Computed values

Formula, Symmetry, Case, Functional, Remark, Result
NbBr4, C2/m, holes, HSE06+SOC, "The holes are so heavy that they may hop rather than move in bands, which the calculation assumes", thermoelectric power (TEP) at 900 K with doping of 1e+18 per cubic centimetre 819 μV K⁻¹; thermoelectric power (TEP) at 900 K with doping of 1e+19 per cubic centimetre 626 μV K⁻¹; thermoelectric power (TEP) at 900 K with doping of 1e+20 per cubic centimetre 428 μV K⁻¹; thermoelectric power (TEP) at 900 K with doping of 1e+21 per cubic centimetre 232 μV K⁻¹
Cs₂KYF₆, "Fm3̄m, cubic", conduction electrons, HSE06+SOC, -, thermoelectric power (TEP) at 900 K with doping of 1e+18 per cubic centimetre -541 μV K⁻¹; thermoelectric power (TEP) at 900 K with doping of 1e+19 per cubic centimetre -345 μV K⁻¹; thermoelectric power (TEP) at 900 K with doping of 1e+20 per cubic centimetre -161 μV K⁻¹